crystal, symmetry, system, theory, remark, surface energy [J/m2]
SnGeTe2 (100) surface, Fdd2, 15.1 Å film, MACE-MPA-0 (machine-learned potential), -, 0.28
titanium copper boride TiCuB, Cmcm, "(001)-oriented surface, 6.0 Å film", r2SCAN meta-GGA, -, 2.95
HfNb2TiO8, Imm2, "(010) surface, 10.1 Å film", HISS, doubtful: it includes the strain energy of another functional's geometry, 0.61
intermetallic MgHfNi2Bi2 (110) surface, I-42d, 4.4 Å film, PET-OMat-S+D3(BJ) (machine-learned potential), -, 1.37
scandium iron silicide ScFe4Si2, P42/mnm, "(001)-oriented surface, 9.3 Å film", HSE06 hybrid DFT, doubtful: it includes the strain energy of another functional's geometry, 1.62
intermetallic Nb2IrCo3 (10-10) surface, P63/mmc, 12.3 Å film, r2SCAN+rVV10, -, 3.04
hafnium iridium germanide HfIrGe, Pnma, "(100)-oriented surface, 6.5 Å film", r2SCAN+D3(BJ)+SOC, doubtful: it includes the strain energy of another functional's geometry, 2.32
neodymium cobalt arsenide NdCo2As2, I4/mmm, "(101)-oriented surface, 3.7 Å film", GGA-PBEsol, -, 1.29
L12 TaCo3 (311) surface, Pm-3m, 6.5 Å film, r2SCAN meta-GGA, doubtful: it includes the strain energy of another functional's geometry, 2.79
Au4Ag5In, C2/m, "(100) surface, 14.5 Å film", GGA-PBEsol, -, 1.18
intermetallic Fe4Co5 (100) surface, I4/mmm, 8.4 Å film, DFT-LDA, doubtful: it includes the strain energy of another functional's geometry, 3.37
strontium bismuth sulfide Sr3BiS4, I4/mmm, "(100)-oriented surface, 12.0 Å film", MACE-MPA-0 (machine-learned potential), -, 0.26
intermetallic Sc5Ag4Zn (101) surface, P4/mmm, 13.2 Å film, r2SCAN+D3(BJ)-ATM, -, 1.69
BaCa, P4/nmm, "(100) surface, 9.3 Å film", PET-OMat-S (machine-learned potential), -, 0.31
rubidium oxide RbO2, C2/c, "(010)-oriented surface, 9.0 Å film", r2SCAN meta-GGA, -, 0.28
intermetallic Ru4Ni (001) surface, Immm, 19.6 Å film, r2SCAN meta-GGA, -, 2.80
intermetallic BaSr2Ca3 (110) surface, P4/mmm, 13.0 Å film, r2SCAN meta-GGA, "doubtful: the cells may differ in a second way, such as a distortion that only some of them made, so their differences needn't come from the stated change", 0.38
InAl4As3Sb2 (010) surface, Imm2, 8.4 Å film, PBEsol+D3, doubtful: it includes the strain energy of another functional's geometry, 0.83
BaSr2CaSb2O (100) surface, I4mm, 9.9 Å film, r2SCAN meta-GGA, -, 0.65
intermetallic LaPd2Ga (11-20) surface, P63/mmc, 11.0 Å film, r2SCAN meta-GGA, -, 1.15
Mg2HfPt3, P-3m1, "(10-10) surface, 7.9 Å film", r2SCAN meta-GGA, -, 1.63
titanium oxide Ti5O2, C2/c, "(001)-oriented surface, 13.4 Å film", SOGGA, doubtful: it includes the strain energy of another functional's geometry, 2.34
intermetallic La4AgAl (110) surface, P4/mmm, 10.9 Å film, vdW-DF-cx, doubtful: it includes the strain energy of another functional's geometry, 1.06
Ga2GeTe (110) surface, I-42d, 8.4 Å film, WC, doubtful: it includes the strain energy of another functional's geometry, 0.59
BaInTeO6 (11-20) surface, P312, 5.5 Å film, MS0, doubtful: it includes the strain energy of another functional's geometry, 0.89
intermetallic Ir2Ni (001) surface, Pnma, 11.8 Å film, DFT-LDA, doubtful: it includes the strain energy of another functional's geometry, 3.31
Ti4VPd3, P4/mmm, "(110) surface, 10.2 Å film", DFT-LDA, doubtful: it includes the strain energy of another functional's geometry, 2.41
rubidium nickel chloride Rb2NiCl5, I4mm, "(100)-oriented surface, 14.1 Å film", DFT-LDA, doubtful: it includes the strain energy of another functional's geometry, 0.21
Ta2Al, I41/amd, "(001) surface, 6.5 Å film", EAM (force field), -, 1.09
cobalt silicide Co3Si, Cmcm, "(010)-oriented surface, 3.7 Å film", HSE06 hybrid DFT, doubtful: it includes the strain energy of another functional's geometry, 1.22
intermetallic Co2CuAl3 (110) surface, P4/mmm, 8.0 Å film, MACE-MPA-0 (machine-learned potential), -, 1.68
intermetallic Co2Pt2NiAl (110) surface, P4mm, 3.8 Å film, EAM (force field), -, 2.20